monoclinic GaAl2As3 (Cm, No. 8), Cm order with 44% unlike pairs | GFN1-xTB (tight binding) | energy relative to the Cm ordering with 39% unlike pairs -2.122 meV per atom
rhombohedral YZnGaO4 (R3m, No. 160), -1.6% biaxial strain in the (10-10) plane | DFT (PBEsol) (remark: doubtful) | direction-averaged hole mass m_h (harmonic mean) 1.578 m_e
orthorhombic Hg2MgSTe2 (Imm2, No. 44), +2% uniaxial strain along [100] | DFT-LDA (remark: doubtful: the pseudopotential, basis or grid may have caused an error) | lowest ω_opt(Γ) (< 0 if imaginary) 18.56 cm^-1
monoclinic TaVS5 (Pm, No. 6), at 9 GPa | DFT-LDA | volume 15.8 Å3/atom
CoNi3Si8 (Cmmm), +3% biaxial strain in the (001) plane, other dimensions held | DFT (PBE) | mean nearest-neighbour distance 2.370 Å | shortest center-to-vertex distance in the Co coordination polyhedron 2.352 Å | maximum distance from Co to its first-shell neighbors 2.367 Å
LiHS (Pmc21) | AM05 | ΔH_f -0.78 eV per atom [experimental value: LiHS (phase not stated): formation enthalpy = -254.4 kJ/mol, or -0.8789 eV/atom]
Fe2Co2PdNi3 (Pmm2), +4.5% shear strain between [100] and [010] | DFT (PBE) | electronic density of states near the Fermi level (within about 0.2 eV) 0.736 states/eV per atom | DOS spin polarization near E_F -56.89 % | max. atomic spin moment m_s 2.940 μB
monoclinic SnSi2O6 (C2, No. 5) | HSE06 hybrid DFT | calculated minimum direct band gap 5.426 eV